Calculated properties

| formula | symmetry | system | method | remark | formation energy [eV] |
|---|---|---|---|---|---|
| Mg5Rh6Bi | C2/m | point defect Mg_Rh^{0} (8-fold site), 36-atom cell, from the pure elements | AM05 | doubtful: it includes the strain energy of another functional's geometry | 0.4 |
| NaCl-type YSe | - | point defect Y_i^{0}, 32-atom cell, Se-rich | DFT (LDA) | doubtful: it includes the strain energy of another functional's geometry | 8.2 |
| Fe2ZrO5 | Cmcm | point defect O_i^{0}, 48-atom cell, from the pure elements | DFT-r2SCAN | - | 0.8 |
| Zr3PdCu2Al3 | P31m | point defect Zr_Cu^{0}, 27-atom cell, from the pure elements | DFT-PBEsol | - | 2.4 |
| TaNbWMo | Cmm2 | point defect Ta_W^{0}, 36-atom cell, from the pure elements | optB88-vdW | doubtful: it includes the strain energy of another functional's geometry | 0.0 |
| YSc3Zn8 | P3m1 | point defect Y_Zn^{0} (site 4 of 4), 36-atom cell, from the pure elements | DFT-HSE06 | doubtful: it includes the strain energy of another functional's geometry | 1.9 |
| Pd2Au3AgIn3 | P-62m | point defect Ag_In^{0}, 27-atom cell, from the pure elements | DFT-HSE06 | doubtful: it includes the strain energy of another functional's geometry | 0.2 |
| BeTi | Pm-3m | neutral Ti vacancy, 64-atom cell, Be-rich | DFT (LDA) | doubtful: it includes the strain energy of another functional's geometry | 2.6 |
| Sr2Ti2O5 | P4/mmm | point defect Vac_Ti^{0}, 36-atom cell, from the pure elements | DFT-HSE06 | doubtful: it includes the strain energy of another functional's geometry | 2.9 |
| HfVMo14 | Cmmm | neutral Mo vacancy (site 6 of 6), 32-atom cell, from the pure elements | MACE-MPA-0 (machine-learned potential) | - | 2.9 |
| Ta7NbC8 | P2/m | neutral C vacancy (site 3 of 4), 32-atom cell, from the pure elements | WC | doubtful: it includes the strain energy of another functional's geometry | 0.8 |
| BaCu2Sb2 | P4/nmm | point defect Vac_Sb^{0} (4-fold site), 30-atom cell, from the pure elements | DFT-HSE06 | doubtful: it includes the strain energy of another functional's geometry | 0.7 |
| InGaAlSb3 | Cm | point defect Vac_Ga^{0}, 36-atom cell, from the pure elements | DFT-PBEsol | doubtful | 2.1 |
| Sc8As3Te4S | R-3m | neutral As-on-Sc antisite (next to 2 As, 1 S and 3 Te), 32-atom cell, from the pure elements | r2SCAN+SOC | doubtful: it includes the strain energy of another functional's geometry | 3.3 |
| In3Ga2Al3P8 | Pm | point defect Ga_Al^{0} (site 3 of 3), 32-atom cell, from the pure elements | DFT-r2SCAN | - | 0.5 |
| perovskite LiNiH3 | - | point defect Vac_H^{0}, 40-atom cell, from the pure elements | DFT-r2SCAN | - | 0.7 |
| Sc5Se4 | I4/m | point defect Vac_Sc^{0} (4-fold site), 27-atom cell, Sc-rich | DFT-PBEsol | - | 1.2 |
| Zr2Ti2CrN5 | R3m | point defect Vac_Zr^{0} (site 2 of 2), 40-atom cell, from the pure elements | DFT-PBEsol | - | 3.2 |
| HfSn4S3Se7 | P3m1 | point defect H_i^{0}, 45-atom cell, from the pure elements | optB88-vdW | doubtful: it includes the strain energy of another functional's geometry | 0.7 |
| Ba2AgIn7 | P-4m2 | neutral In vacancy (site 4 of 5), 30-atom cell, from the pure elements | DFT-PBEsol | doubtful: a label or description may not fit the structure that was computed | 0.6 |
| Sr2FePbO6 | P21/c | neutral H interstitial, 40-atom cell, from the pure elements | DFT-PBEsol | not the ground state; doubtful | -0.6 |
| LaCoC | P42/mmc | point defect Vac_La^{0}, 24-atom cell, from the pure elements | DFT-r2SCAN | - | 5.4 |
| CeMnSi | P4/nmm | neutral Mn-on-Si antisite, 24-atom cell, from the pure elements | PET-OMat-S (machine-learned potential) | - | 2.1 |
| KLaO2 | P63/mmc | point defect Vac_O^{0}, 32-atom cell, from the pure elements | DFT-r2SCAN | - | 6.8 |
| ZrFeCo4 | F-43m | point defect Fe_Co^{0}, 24-atom cell, from the pure elements | vdW-DF-cx | doubtful: it includes the strain energy of another functional's geometry | 0.0 |
| CaNi3Al2 | P6/mmm | neutral Ca vacancy, 36-atom cell, from the pure elements | BEEF-vdW | doubtful: it includes the strain energy of another functional's geometry | 2.1 |
| AgBrCl | - | neutral Br vacancy in a sheet, 36-atom cell, from the pure elements | DFT-PBEsol | - | 0.8 |
| MgZr3Rh4 | R-3m | neutral Mg vacancy, 32-atom cell, from the pure elements | rMS-RPBEl | doubtful: it includes the strain energy of another functional's geometry | 2.1 |
| V2W | P63/mmc | point defect Va_V^{0} (site 1 of 2), 36-atom cell, V-rich | DFT-r2SCAN | - | 2.1 |
| ScCuSnS3 | Cmc21 | point defect Vac_S^{0} (next to 1 Cu, 2 Sc and 1 Sn), 36-atom cell, from the pure elements | DFT-r2SCAN | - | 3.2 |
| Y2ScInN4 | Pmm2 | point defect Vac_Y^{0} (site 2 of 2), 32-atom cell, from the pure elements | DFT-r2SCAN | - | 9.2 |
| Al7As4Sb3 | Cm | point defect Sb_As^{0} (site 1 of 4), 28-atom cell, from the pure elements | optB88-vdW | doubtful: it includes the strain energy of another functional's geometry | 0.8 |